Compound & System & Functional & Remark & ΔG° at 25 °C [kJ/mol] \\
\hline
aqueous conversion of [Sc(C4H3O6)(H2O)4] (distorted capped trigonal prismatic, singlet, ligand bound by 1 alcohol O and 2 carboxyl O, protonated at alcohol O) to [Sc(C4H4O6)(OH)(H2O)2] (octahedral, singlet, ligand bound by 1 alcohol OH and 2 carboxyl O, protonated at alcohol O and coordinated alcohol O) & balanced by liquid water; ligand, in any protonation state: L-tartrate & ωB97M-V/SMD//B3LYP-D4 with no outer waters & not checked against measurements & 1.7 \\
the aqueous conversion of [Ca(SO4)(OH)(H2O)5]⁻ (distorted pentagonal bipyramidal, singlet, ligand bound by 1 sulfuryl O) to [Ca(SO4)(OH)(H2O)6]⁻ (dodecahedral, singlet, ligand bound by 1 sulfuryl O) & balanced by liquid water; ligand, in any protonation state: sulfate & LC-ωPBE-D3(BJ)/SMD//B3LYP-D4 with no outer waters & not checked against measurements & 12.5 \\
aqueous conversion of [B(C6H5O7)(OH)]⁻ (tetrahedral, singlet, ligand bound by 1 alcohol O and 2 carboxyl O, protonated at carboxyl O) to [B(C6H6O7)(OH)2]⁻ (tetrahedral, singlet, ligand bound by 1 alcohol O and 1 carboxyl O, protonated at carboxyl O ×2) & balanced by liquid water; ligand, in any protonation state: citrate & ωB97M-V/SMD//B3LYP-D4 with no outer waters & not checked against measurements & 30.0 \\
aqueous conversion of [Y(C2H5O7P2)(H2O)6] (square antiprismatic, singlet, ligand bound by 2 phosphoryl O, protonated at alcohol O and phosphoryl O) to [Y(C2H5O7P2)(H2O)4] (capped trigonal prismatic, singlet, ligand bound by 3 phosphoryl O, protonated at alcohol O and phosphoryl O) & balanced by liquid water; ligand, in any protonation state: 1-hydroxyethane-1,1-diphosphonate & ωB97M-V/SMD//B3LYP-D4 with no outer waters & not checked against measurements & 6.0 \\
the aqueous conversion of [Zn(C6H15NO3)(H2O)2]²⁺ (distorted octahedral, singlet, ligand bound by 3 alcohol OH and 1 amine N, protonated at coordinated alcohol O ×3) to [Zn(C6H15NO3)(H2O)3]²⁺ (octahedral, singlet, ligand bound by 2 alcohol OH and 1 amine N, protonated at alcohol O and coordinated alcohol O ×2) & balanced by liquid water; ligand, in any protonation state: triethanolamine & r2SCAN-D4/SMD//B3LYP-D4 with no outer waters & not checked against measurements & 4.9 \\
the aqueous conversion of [Ge(C3H2O4)2(OH)(H2O)]⁻ (octahedral, singlet, ligand bound by 4 carboxyl O) to [Ge(C3H2O4)(C3H3O4)(OH)2]⁻ (trigonal bipyramidal, singlet, ligand bound by 3 carboxyl O, protonated at carboxyl O) & balanced by liquid water; ligand, in any protonation state: malonate & ωB97M-V/SMD//B3LYP-D4 with no outer waters & not checked against measurements & 7.5 \\
the aqueous conversion of [Ta(C4H3O6)(OH)4]²⁻ (octahedral, singlet, ligand bound by 1 alcohol O and 1 carboxyl O, protonated at alcohol O) to [TaO(C4H3O6)(OH)2]²⁻ (octahedral, singlet, ligand bound by 1 alcohol O and 2 carboxyl O, protonated at alcohol O) & balanced by liquid water; ligand, in any protonation state: L-tartrate & ωB97M-V/SMD//B3LYP-D4 with 12 explicit outer waters and a learned potential's vibrations & not checked against measurements; unsure by about 10 kJ/mol & 0.0 \\
aqueous conversion of [RuO2(C2H3O2)(OH)(H2O)] (trigonal bipyramidal, triplet, ligand bound by 1 carboxyl O) to [RuO(C2H3O2)(OH)3(H2O)] (octahedral, singlet, ligand bound by 1 carboxyl O) & balanced by liquid water; ligand, in any protonation state: acetate & LC-ωPBE-D3(BJ)/SMD//B3LYP-D4 with no outer waters & not checked against measurements & 39.7 \\
the aqueous conversion of [MoO3(HPO4)]²⁻ (tetrahedral, singlet, ligand bound by 1 phosphoryl O, protonated at phosphoryl O) to [MoO2(PO4)(OH)(H2O)]²⁻ (octahedral, singlet, ligand bound by 2 phosphoryl O) & balanced by liquid water; ligand, in any protonation state: phosphate & ωB97M-V/SMD//B3LYP-D4 with no outer waters & not checked against measurements & 14.4 \\
aqueous conversion of [CuBr2]⁻ (linear, singlet) to [CuBr2(H2O)]⁻ (trigonal planar, singlet) & balanced with H2O(l) & ωB97M-V/SMD//B3LYP-D4 with 12 explicit outer waters and a learned potential's vibrations & not checked against measurements; unsure by about 10 kJ/mol & 2.0 \\
aqueous conversion of [Hf(C6H12NO3)(OH)(H2O)2] (capped octahedral, singlet, ligand bound by 3 alcohol O and 1 amine N) to [Hf(C6H13NO3)(OH)2] (octahedral, singlet, ligand bound by 2 alcohol O, 1 alcohol OH and 1 amine N, protonated at coordinated alcohol O) & balanced by liquid water; ligand, in any protonation state: triethanolamine & r2SCAN-D4/SMD//B3LYP-D4 with no outer waters & not checked against measurements & 2.0 \\
aqueous conversion of [Cd(C2H3O2)(OH)(H2O)3] (distorted trigonal bipyramidal, singlet, ligand bound by 1 carboxyl O) to [Cd(C2H3O2)(OH)(H2O)] (tetrahedral, singlet, ligand bound by 2 carboxyl O) & balanced by liquid water; ligand, in any protonation state: acetate & ωB97M-V/SMD//B3LYP-D4 with no outer waters & not checked against measurements & -0.6 \\
aqueous conversion of [Hf(C6H4O2)(H2O)6]²⁺ (dodecahedral, singlet, ligand bound by 2 phenolic O) to [Hf(C6H5O2)(OH)(H2O)5]²⁺ (dodecahedral, singlet, ligand bound by 1 phenolic O and 1 phenolic OH, protonated at coordinated phenolic O) & balanced by liquid water; ligand, in any protonation state: catecholate & r2SCAN-D4/SMD//B3LYP-D4 with no outer waters & not checked against measurements & 13.7 \\
aqueous conversion of [Ti(C6H4O2)(H2O)4]⁺ (octahedral, doublet, ligand bound by 2 phenolic O) to [Ti(C6H5O2)(OH)(H2O)4]⁺ (octahedral, doublet, ligand bound by 1 phenolic O, protonated at phenolic O) & balanced by liquid water; ligand, in any protonation state: catecholate & PBE0-D3(BJ)/SMD//B3LYP-D4 with no outer waters & not checked against measurements & 10.2 \\
aqueous conversion of [Cr(C2H5O7P2)(OH)(H2O)3]⁻ (octahedral, quartet, ligand bound by 2 phosphoryl O, protonated at alcohol O and phosphoryl O) to [Cr(C2H4O7P2)(H2O)4]⁻ (octahedral, quartet, ligand bound by 2 phosphoryl O, protonated at alcohol O) & balanced by liquid water; ligand, in any protonation state: 1-hydroxyethane-1,1-diphosphonate & PBE0-D3(BJ)/SMD//B3LYP-D4 with no outer waters & not checked against measurements & 6.1 \\
aqueous conversion of [CeF3(OH)(H2O)3] (pentagonal bipyramidal, singlet) to [CeF3(OH)(H2O)2] (octahedral, singlet) & balanced with H2O(l) & r2SCAN-D4/SMD//B3LYP-D4 with no outer waters & not checked against measurements & -1.3 \\
aqueous conversion of [Sn(C2H9N2)(OH)(H2O)3]²⁺ (roughly square pyramidal, singlet, ligand bound by 1 amine N, protonated at amine N) to [Sn(C2H8N2)(H2O)2]²⁺ (seesaw, singlet, ligand bound by 2 amine N) & balanced by liquid water; ligand, in any protonation state: ethylenediamine & ωB97M-V/SMD//B3LYP-D4 with no outer waters & not checked against measurements & -21.9 \\
aqueous conversion of [Zn(C5H7NO4)(H2O)3] (trigonal bipyramidal, singlet, ligand bound by 1 amine N and 1 carboxyl O) to [Zn(C5H7NO4)(H2O)] (tetrahedral, singlet, ligand bound by 1 amine N and 2 carboxyl O) & balanced by liquid water; ligand, in any protonation state: L-glutamate & LC-ωPBE-D3(BJ)/SMD//B3LYP-D4 with no outer waters & not checked against measurements & -11.2 \\
aqueous conversion of [Cu(C6H18N4)(H2O)]²⁺ (square pyramidal, doublet, ligand bound by 4 amine N) to [Cu(C6H18N4)]²⁺ (square planar, doublet, ligand bound by 4 amine N) & balanced by liquid water; ligand, in any protonation state: triethylenetetramine & ωB97M-V/SMD//B3LYP-D4 with no outer waters & not checked against measurements & 5.7 \\
the aqueous conversion of [Au(C2H3O2)2(H2O)2]⁺ (square planar, singlet, ligand bound by 2 carboxyl O) to [Au(C2H3O2)(C2H4O2)(OH)(H2O)]⁺ (square planar, singlet, ligand bound by 2 carboxyl O, protonated at carboxyl O) & balanced by liquid water; ligand, in any protonation state: acetate & ωB97M-V/SMD//B3LYP-D4 with 12 explicit outer waters and a learned potential's vibrations & not checked against measurements; unsure by about 10 kJ/mol & 19.0 \\
the aqueous conversion of [Sc(C6H5O7)(H2O)4] (distorted pentagonal bipyramidal, singlet, ligand bound by 1 alcohol O and 2 carboxyl O, protonated at carboxyl O) to [Sc(C6H5O7)(H2O)3] (octahedral, singlet, ligand bound by 1 alcohol O and 2 carboxyl O, protonated at carboxyl O) & balanced by liquid water; ligand, in any protonation state: citrate & PBE0-D3(BJ)/SMD//B3LYP-D4 with no outer waters & not checked against measurements & -4.6 \\
aqueous conversion of [Co(C2H6NO)(H2O)4]²⁺ (octahedral, singlet, ligand bound by 1 alcohol O and 1 amine N) to [Co(C2H6NO)(H2O)4]²⁺ (octahedral, quintet, ligand bound by 1 alcohol O and 1 amine N) & ligand, in any protonation state: ethanolamine & PBE0-D3(BJ)/SMD//B3LYP-D4 with no outer waters & not checked against measurements & -7.9 \\
aqueous conversion of [Hf(C5HF6O2)(OH)3(H2O)] (distorted octahedral, singlet, ligand bound by 2 carbonyl O) to [Hf(C5HF6O2)(OH)3(H2O)2] (capped octahedral, singlet, ligand bound by 2 carbonyl O) & balanced by liquid water; ligand, in any protonation state: hexafluoroacetylacetonate & PBE0-D3(BJ)/SMD//B3LYP-D4 with no outer waters & not checked against measurements & 22.1 \\
aqueous conversion of [Mo(C2O4)(OH)2(H2O)2] (distorted octahedral, triplet, ligand bound by 2 carboxyl O) to [MoO(C2O4)(H2O)2] (square pyramidal, singlet, ligand bound by 2 carboxyl O) & balanced by liquid water; ligand, in any protonation state: oxalate & ωB97M-V/SMD//B3LYP-D4 with no outer waters & not checked against measurements & -0.9 \\